Calculated properties

Formula	Case	Functional	Result
[Ru(C5H8NO2)(H2O)4]²⁺ in aqueous solution	octahedral, doublet, ligand bound by 1 amine N and 1 carboxyl O; ligand, in any protonation state: L-prolinate	B3LYP-D4/C-PCM with no outer waters	Ru–O coordination distance for the bound carboxyl group 1.957 angstrom; bond length d(Ru–N) to the amine donor 2.078 angstrom; shortest ruthenium–water bond length 2.050 angstrom; Ru–H2O bond length (max) 2.150 angstrom
[Ru(C5H10NO2S)(H2O)3]²⁺ in aqueous solution	octahedral, doublet, ligand bound by 1 amine N, 1 carboxyl O and 1 thioether S; ligand, in any protonation state: L-methioninate	B3LYP-D4/C-PCM with no outer waters	Ru–O coordination distance for the bound carboxyl group 1.974 angstrom; bond length d(Ru–N) to the amine donor 2.074 angstrom; bond length from Ru to the ligand's thioether S 2.332 Å; shortest ruthenium–water bond length 2.076 angstrom; Ru–H2O bond length (max) 2.144 angstrom